Formula & Space group & System & Method & Remark & Result \\
\hline
solid Cr(C6H6FN)(CO)3 (C6H6FN has SMILES Nc1ccc(F)cc1) & - & molecular crystal, space group Pnma, 4 formula units per primitive cell & rev-vdW-DF2 & this method missed its lab check on differences between like compounds; melting and decomposition are ignored; this method overstates metal-organics' vapor pressures, on average over tenfold; a very soft mode may overstate the entropy and pressure; this functional's sublimation energies depend on the pseudopotentials & log10 of the 25 °C saturation vapor pressure in Pa -4.1; log10 of the 100 °C saturation vapor pressure in Pa 0.1; log10 of the 150 °C saturation vapor pressure in Pa 2.0; log10 of the 200 °C saturation vapor pressure in Pa 3.6; temperature giving 1 Torr saturation vapor pressure over the solid 425 K \\
wurtzite GaN & P63mc & Ge on Ga's site next to Li on Ga's site, charge 0, spin 1/2, about Cs symmetry & hybrid DFT (HSE06) & - & spin population summed over all Ga atoms -0.02 electrons; spin population summed over all Ge atoms 0.00 electrons; spin population summed over all Li atoms 0.02 electrons; spin population summed over all N atoms 1.00 electrons \\
Mg3CdTe4 & P-43m & Er on Cd's site, an ordered alloy & DD-RSH-CAM & a charge may not be stable; this method missed its lab check on levels & zero-phonon line for hole capture in charge state 0 3.15 eV; relaxation energy for hole capture in charge state 0 0.78 eV; mean phonon energy of the q → q + 1 hole-capture transition with q = 0 19 meV; lower bound to the Huang-Rhys S factor for hole capture at a centre in charge state 0 41.8; classical barrier ΔE$_{b}$ for non-radiative hole capture in the 0 charge state 1.79 eV; peak photon energy emitted if hole capture by the 0 charge state is radiative 2.37 eV \\
reaction MoO2(acac)2* → MoO(acac)2* + O* on Mo(321) precovered with 1.2 acac per nm² & - & 1.67 nm² cell, acac: acetylacetonate & harmonic transition-state theory on r²SCAN+rVV10//rev-vdW-DF2 & the same calculation in rev-vdW-DF2 missed its lab check on clean surfaces' barriers; the saddle has no imaginary mode on a rigid slab; may be too fast, as any rise to the separated fragments isn't counted & log10 of the forward rate coefficient in s⁻¹ at 200 °C 4.2; log10 of the forward rate coefficient in s⁻¹ at 300 °C 5.6; log10 of the forward rate coefficient in s⁻¹ at 400 °C 6.6; common logarithm of the reaction probability per surface collision from the gas phase at 300 °C, layer blocking not included 0.0 \\
an intermediate of the gas-phase ligand exchange RhHF5 + SiH4 → RhH2F4 + SiH3F & - & quartet, whose only reacting bonds are the old Rh-F and the new Si-F & ωB97X-D3(BJ) & - & sum of Hirshfeld atomic charges Σq over the fragment from reactant 1 -0.25 e; summed atomic spin populations Σρ_spin of the reactant 1 fragment 2.00 \\
c-elemental silicon & - & pair made of substitutional In and the Ni interstitial, in its lowest form at each charge & hybrid DFT (HSE06) & - & E(0/-) - E$_{VBM}$ 0.68 eV; pressure coefficient of the (0/-1) charge transition level with respect to the valence band edge -18 meV/GPa; pressure coefficient of the (0/-1) transition level relative to the conduction band, as depth below the CBM 0 meV/GPa \\
amorphous 10:1:1 indium-gallium-zinc oxide & - & In atom (bonded to 6 O; to 5 O without the defect; 3.76 Å from the defect) at an O vacancy (charge 0; the missing O was bonded to 4 In; nearest metals In at 1.4 Å, In at 2.1 Å, In at 2.2 Å, In at 2.5 Å and In at 3.8 Å) & LAK on r²SCAN geometries & such values missed their lab check, which had only other elements; a learned potential made the glass; it may ionize in a larger cell & QCC C_Q for In-115 360 MHz \\
α-quartz SiO2 & P3221 & C on O's site next to C on Si's site, in its lowest form at each charge & hybrid DFT (HSE06) & the supercell may bias an open shell's anisotropy; not checked against measurements & (+2/+1) charge transition level above the VBM at -1.5% hydrostatic volume change 1.844 eV; (+2/+1) charge transition level above the VBM at +1.5% hydrostatic volume change 1.819 eV; (+2/+1) charge transition level above the VBM at -2% biaxial strain in the (001) plane 1.873 eV; (+2/+1) charge transition level above the VBM at +2% biaxial strain in the (001) plane 1.817 eV; defect level E(+2/+1) − E$_{v}$ in the most stable orientation, uniaxially stressed along [100] to -1% strain 1.845 eV; defect level E(+2/+1) − E$_{v}$ in the most stable orientation, uniaxially stressed along [100] to +1% strain 1.833 eV \\
amorphous 5:1:3 indium-gallium-zinc oxide & - & Zn atom (neighbours O at 1.87, 1.94, 2.05 and 2.14 Å; nearest metal Zn at 2.78 Å; 2.74 Å from the defect) at an O vacancy (charge +2; the missing O was bonded to 2 In and 2 Zn; nearest metals In at 2.3 Å, In at 2.5 Å, Zn at 2.5 Å, Zn at 2.7 Å and Zn at 2.8 Å) & r²SCAN ΔSCF & not checked against measurements; a learned potential made the glass; includes a lasting rearrangement of the glass; without the cell's charged background, about 0.2 eV higher per unit of positive charge & ΔE$_{B}$(Zn 2p) with respect to the pristine-film Zn average 0.47 eV \\
amorphous 1:2:1 indium-gallium-zinc oxide & - & Ga atom (neighbours O at 1.88, 1.95, 1.99, 2.01 and 2.04 Å; nearest metal Ga at 2.96 Å; 1.82 Å from the defect) at an O vacancy (charge +1; the missing O was bonded to 3 Ga; nearest metals Ga at 1.8 Å, Ga at 1.9 Å, Ga at 2.2 Å, Zn at 2.8 Å and Ga at 3.5 Å) & LAK on r²SCAN geometries & not checked against measurements; a learned potential made the glass; the isotropic part lacks core polarization; this form is never the stable one in HSE06 & isotropic hyperfine coupling a$_{iso}$ of gallium-69 63.0 MHz; smallest-magnitude principal component of the ⁶⁹Ga HFC tensor 47.0 MHz; intermediate-magnitude ⁶⁹Ga A-tensor principal component 49.0 MHz; ⁶⁹Ga hyperfine principal value (largest in magnitude) 94.0 MHz \\
4H-carborundum & P6$_{3}$mc & pair made of a P substitutional on Si and a vacant C site, on the hexagonal site of Si and the quasi-cubic site of C, net spin 1 μB at charge 0 and 0 μB at charge -1 & DFT (r2SCAN) & such energies were too low in their lab check & vertical PL energy, conduction band electron captured by the defect at q = 0 0.06 eV; vertical photoionization energy for electron emission from charge state -1 1.10 eV; vertical PL energy, valence band hole captured by the defect at q = -1 1.51 eV; vertical optical ionization energy, hole to the valence band, initial charge state 0 2.55 eV \\
ScAl & Pm$\bar{3}$m & helium trapped by the aluminum vacancy, He next to 8 Sc and 6 Al, including the vacancy's formation, He taken from He gas, removed Al referred to the pure element & r²SCAN+rVV10 on rescaled r²SCAN geometries & not checked against measurements & heat of solution without zero-point correction 3.00 eV; solution energy with zero-point vibrational energy (ZPVE) evaluated at the r2SCAN level 3.05 eV \\
the reaction NbCl5* → NbCl4* + Cl* on Si-terminated NbSi2(10-12) precovered with 9.8 H per nm² & - & 1.53 nm² cell & harmonic transition-state theory on rev-vdW-DF2 & this method missed its lab check on clean surfaces' barriers; the surface itself rearranges; the layer rearranges into a higher form than its reference, and a lower one may exist; may be too fast, as any rise to the separated fragments isn't counted & log10 of the forward rate coefficient in s⁻¹ at 200 °C 10.2; log10 of the forward rate coefficient in s⁻¹ at 300 °C 10.7; log10 of the forward rate coefficient in s⁻¹ at 400 °C 11.0; common logarithm of the reaction probability per surface collision from the gas phase at 300 °C, layer blocking not included 0.0 \\
rupture of the Si–O linkage of Si(OSiH$_{3}$)$_{3}$-OH (a molecular model of SiO$_{2}$) in water on attack by HO$_{2}$⁻ (whose O–O linkage stays intact) & - & 3 further explicit waters, etchant at 1 mol/L, associative path & PBE0-D3(BJ)/SMD//B3LYP-D4 & this method missed its lab check & ΔG(separated reactants → product complex) at 25 °C 18.0 kJ mol⁻¹ \\
SiH3(NMe2) adsorbed on hydroxylated monoclinic ZrO2(-111), with 2.3 terminal OH, 2.3 bridging OH and 2.3 H2O per nm² & - & coverage 0.75 per nm², intact & RPBE-D3//r²SCAN+rVV10 & not checked against measurements & adsorbate binding energy E$_{b}$ (more negative = stronger binding) -0.62 eV \\
monoclinic HfO2(010) between W(110) electrodes with 5.6 more O per nm² & - & W atom (bonded to 10 W at 2.59 to 3.18 Å, 1 Si at 2.68 Å and 1 Hf at 3.34 Å; bonded to the added Si; in the electrode's outer plane) at Si on Hf's site (2.0 Å into the monoclinic HfO2(010) from the electrode's outer plane) in a stack & LAK ΔSCF on r²SCAN geometries & atoms' shifts narrowly missed their lab check; one small model of the interface; includes a wider rearrangement of the stack & W 4f7/2 XPS peak position in binding energy (E$_{F}$ = 0, calibrated to one measured peak) 30.63 eV; W 4f core-level shift relative to the mean binding energy inside the defect-free electrode -0.53 eV \\